Simulation summary

r2SCAN+rVV10 gives the etch step *Mg + *OH + HCl(g) + H2O(g) → *Mg-Cl + H2O(g) + H2O(g) (HCl turning OH into H2O, with H2O as the proton's relay) on hydroxylated MgO(111), with 13.1 bridging OH per nm² (0.91 nm² cell) (remark: the saddle covers only a later part of the step; the saddle may be that of another motion; so low a frequency is only rough) a lower bound on the transition state's imaginary frequency of 39 cm-1.

r2SCAN+rVV10 predicts that the etch step (*Si)2SiBr2 → the surface without it + SiBr2(g) (SiBr2 leaving; once the site has reacted with 1 HBr) on Si(100)-(2×1), with one H on each dimer atom (1.18 nm² cell) (remark: the saddle covers only part of the step; so low a frequency is only rough) has a lower bound on the transition state's imaginary frequency of 124 cm-1.

r2SCAN+rVV10 predicts that the reaction O-H* + Si2Cl6 + NH3 → O-Si(SiCl3)Cl2* + NH3·HCl (first ligand exchange; SiCl3 = trichlorosilyl) on (101) surface of α-cristobalite SiO$_{2}$ with 4.9 Q³ silanols per nm² (computational cell spanning 1.63 nm^2) (remark: the saddle covers only part of the step; so low a frequency is only rough) has a lower bound on the transition state's imaginary frequency of 110 cm-1.

r2SCAN+rVV10 gives the etch step HF(g) → F (on 3 Zn) + H (on 1 O), with the surface's O-Zn parted (HF splitting its H-F bond, starting over Zn and O) on fluorinated wurtzite ZnO(10$\bar{1}$0) slab with 11.9 F per nm² of surface (lateral cell size: 1.34 nm²) (remark: the saddle covers only a later part of the step; the surface is metastable, as it has a lower form; so low a frequency is only rough) a lower bound on the transition state's imaginary frequency of 57 cm-1.

r2SCAN+rVV10 gives the reaction O-H* + SiH(NMe2)3 → O-SiH(NMe2)2* + HNMe2 (first ligand exchange) on hydroxylated monoclinic HfO2(001), with 7.6 bridging OH per nm² (1.06 nm² cell) (remark: so low a frequency is only rough) a lower bound on the transition state's imaginary frequency of 76 cm-1.

r2SCAN+rVV10 predicts that the etch step (*GeH)(*Si)2Si(OH) + H2O(g) + H2O(g) → (*GeH)(*Si)Si(OH)2 + *SiH + H2O(g) (H2O breaking the Si-Si back bond, with a second H2O as the proton's relay) on Si$_{0.5}$Ge$_{0.5}$(100) with each Si–Ge dimer capped by OH at Si and H at Ge, alternating sides along the row (initial d(Si–O) = 1.66 Å, d(Si–Si) = 2.35 and 2.36 Å, d(Si–Ge) = 2.47 Å at the reacting Si, 2.36 Å bond cleaved, 1.22 nm² supercell) (remark: one random arrangement of the alloy) has a lower bound on the transition state's imaginary frequency of 246 cm-1.

r2SCAN+rVV10 gives the etch step (*Ge)GeH3 + H2O(g) → *GeH + GeH3(OH)(g) (H2O breaking the last Ge-Ge back bond) on Ge(111) with a single hydrogen atom chemisorbed on each first-layer germanium atom (lateral cell size: 1.25 nm²) (remark: so low a frequency is only rough) a lower bound on the transition state's imaginary frequency of 139 cm-1.

r2SCAN+rVV10 gives the reaction In(CH3)3(g) + H* → In(CH3)2* + CH4(g) (exchange with a surface group; the molecule's C atom bonds to the surface group's H atom, and the rest of the molecule stays on the surface) at a surface P atom on H-capped InP(001)-2×2 (1 H/dimer, cell area 1.39 nm²) a lower bound on the transition state's imaginary frequency of 925 cm-1.

r2SCAN+rVV10 predicts that the etch step (*N)SiF3 + H(g) → *N• + SiHF3(g) (H• breaking the last Si-N back bond, from the Si side; once the site has reacted with 2 HF) on β-Si3N4(0001) with 6.0 F and 6.0 NH per nm² (1.50 nm² cell) (remark: so low a frequency is only rough) has a lower bound on the transition state's imaginary frequency of 61 cm-1.

r2SCAN+rVV10 gives the etch step CF4(g) → CF3 (near the surface, with no covalent bond to it) + F (on 1 Cu), with the surface's Cu-Cu and Cu-Cu formed (CF4 breaking its C-F bond) on bare Cu2O(111) (1.24 nm² cell) (remark: the surface is metastable, as it has a lower form; so low a frequency is only rough) a lower bound on the transition state's imaginary frequency of 183 cm-1.

r2SCAN+rVV10 gives the etch step *AlCl + HCl(g) → *AlCl-Cl + H (on 1 Cl) (HCl splitting its H-Cl bond; once the site has reacted with 1 HCl) on bare amorphous Al2O3 (at a site with one Al that starts bonded to O at 1.71, O at 1.79, O at 1.82 and Cl at 2.11 Å, 1.11 nm² cell) (remark: one patch of a glass that a learned potential made; so low a frequency is only rough) a lower bound on the transition state's imaginary frequency of 115 cm-1.

r2SCAN+rVV10 gives the reaction NH2* + HCOOH → O2CH* + NH3 (surface group's replacement) on GaN(10$\bar{1}$0) surface with one NH$_{2}$ bonded to each topmost Ga atom and one H to each topmost N atom (computational cell spanning 0.99 nm^2) (remark: the saddle covers only a later part of the step; so low a frequency is only rough) a lower bound on the transition state's imaginary frequency of 93 cm-1.

r2SCAN+rVV10 predicts that the reaction ZrCl4 → ZrCl3* + Cl* (dissociative adsorption) on bare anatase TiO$_{2}$(101) (computational cell spanning 1.16 nm^2) (remark: so low a frequency is only rough) has a lower bound on the transition state's imaginary frequency of 92 cm-1.